DFT results

PBEsol gives Si on the N site (Si_N) (site 3 of 4) in tetragonal Sc5GaN6 (space group P4/mmm) (x_Si = 16.7%) a theoretical electronic gap between occupied and empty levels of 0.000 eV.
HSE06+D3(BJ) predicts that Bi2CN17 (space group P1) (far pair) has a theoretical electronic gap between occupied and empty levels of 1.377 eV, a total spin moment per cell of 2 μ_B and a highest spin moment of any atom of 0.248 μ_B.
r²SCAN+D3(BJ) gives a neutral Sn self-interstitial (Sn_i) in trigonal SnPtS4 (space group P-3m1) (36 atoms/cell) (remark: doubtful: the moment doesn't fit the electron count, so bands are partly filled on this k-mesh) a theoretical electronic gap between occupied and empty levels of 0.000 eV.
LDA gives monoclinic InGaPSb (space group Cm) a theoretical electronic gap between occupied and empty levels of 0.094 eV.
HSE06 gives Nb on the Mo site (Nb_Mo) (site 1 of 3) in hexagonal Mo2STe3 (space group P-6m2) (1 in every 12 substituted) a theoretical electronic gap between occupied and empty levels of 0.000 eV.
r²SCAN+D3(BJ)-ATM predicts that Ge on the N site (Ge_N) (5-fold site) in tetragonal Rb2N3I (space group P4/mbm) (1 in every 12 substituted) has a theoretical electronic gap between occupied and empty levels of 0.367 eV.
r²SCAN+rVV10 gives a neutral missing Ga atom (V_Ga) (site 2 of 2) in rhombohedral Ga6AlAs7 (space group R3) (42 atoms/cell) a theoretical electronic gap between occupied and empty levels of 0.000 eV.
HSE06+D3(BJ) gives a neutral S vacancy (site 1 of 5) in Hf3ZrS5Te3 (space group Pm) (24-atom cell) a theoretical electronic gap between occupied and empty levels of 0.094 eV.
r²SCAN+rVV10 gives a neutral missing Bi atom (V_Bi) (site 2 of 2) in rhombohedral FeCuBi2O6 (space group R3) (40 atoms/cell) (remark: not the ground state) a theoretical electronic gap between occupied and empty levels of 0.000 eV.
r²SCAN gives a neutral O interstitial defect (O_i) in trigonal B6PAs3Sb2 (space group P3m1) (48 atoms/cell) a theoretical electronic gap between occupied and empty levels of 0.170 eV.
r²SCAN gives Co substituting for Rh in La7Rh3 (space group P63mc) (1 in 12) a theoretical electronic gap between occupied and empty levels of 0.000 eV.
PBEsol gives a neutral Li interstitial defect (Li_i) in tetragonal Cu2MnSiSe4 (space group I-42m) (32 atoms/cell) a theoretical electronic gap between occupied and empty levels of 0.000 eV and a theoretical widest gap in the density of states around EF of 0.202 eV.